| Formula | System | Method | Remark | O 1s XPS chemical shift vs. the equivalent site in the defect-free crystal [eV] | O 1s XPS chemical shift vs. the mean of all oxygen sites in the defect-free crystal [eV] |
|---|---|---|---|---|---|
| monoclinic hafnium oxide | S_O–Hᵢ complex, charge +1, on the O site with 3 Hf at 2.04 to 2.14 Å, atom: O with 1 H at 0.98 Å, 3 Hf at 2.22 to 2.27 Å, 2 O at 2.53 to 2.66 Å and 1 S at 2.67 Å, 1.0 Å from the defect | HSE06 ΔSCF on r²SCAN geometries | such values missed their lab check | 2.19 | 1.93 |